{"formula": "intermetallic Ti2WAl3", "sg": "Cmmm, orthorhombic", "xc": "DFT-HSE06", "remark": "doubtful: it includes the strain energy of another functional's geometry", "formation energy per atom [eV atom⁻¹]": -0.3}
{"formula": "LiH4PCO3", "sg": "P21/c", "case": "-1.2% uniaxial strain along [010]", "xc": "r2SCAN+D3(BJ)", "electron effective mass m* [m₀]": 0.60}
{"formula": "YIr2Ge2 (yttrium iridium germanide)", "sg": "P4/nmm, tetragonal", "xc": "optB86b-vdW", "DOS within ~0.2 eV of E_F [states/eV per atom]": 0.450}
{"formula": "Pd6SbTe2", "sg": "I4mm, tetragonal", "case": "pressurized to 10 GPa", "xc": "HISS", "computed bandgap energy [eV]": 0.0}
{"formula": "Co3RuGeSi3", "sg": "R3, rhombohedral", "xc": "PET-OMat-S (machine-learned potential)", "lowest ω_opt(Γ) (< 0 if imaginary) [1/cm]": 143.9}
{"formula": "HgZnSSe", "sg": "P3m1, trigonal", "xc": "vdW-DF-C09", "mean atomic volume [Å^3/atom]": 24}
{"formula": "HfNb2MoS8 (hafnium niobium molybdenum sulfide)", "sg": "Imm2, orthorhombic", "xc": "GAM", "remark": "doubtful: it includes the strain energy of another functional's geometry", "formation energy per atom [eV atom⁻¹]": -0.6}
{"formula": "SnHgSe2", "case": "sheet", "xc": "DFT-r2SCAN", "average in-plane Young's modulus of the sheet [N/m]": 26.61}
{"formula": "K2UO4", "sg": "Cmmm", "xc": "r2SCAN+D3(BJ)", "remark": "without LO-TO splitting", "top zone-centre optical mode [1/cm]": 694}
{"formula": "intermetallic WCo4Al", "sg": "F-43m, cubic", "xc": "HSE03", "remark": "doubtful: the cell isn't fully relaxed", "mean atomic volume [Å^3/atom]": 13}
{"formula": "Ti3TaAl2N2 (titanium tantalum aluminum nitride)", "sg": "P-6m2, hexagonal", "xc": "optB88-vdW", "DOS within ~0.4 eV of E_F [states/eV per atom]": 0.446}
{"formula": "HgZn2P6F6", "sg": "C2/m, monoclinic", "xc": "vdW-DF-C09", "mean atomic volume [Å^3/atom]": 15}